First-principles data

## bare Cu(111), surface Cu atom (bonded to 9 Cu, and to 2 C of the adsorbate; level with the adsorbate-free surface's top heavy atom) beside intact adsorbed hexafluorobutadiene, coverage 1.14 per nm²
r²SCAN on r²SCAN+rVV10 geometries results
Bader charge on Cu in the ground state: 0.08 e
QTAIM charge of Cu in the presence of the core hole, including the hole's charge: 0.58 e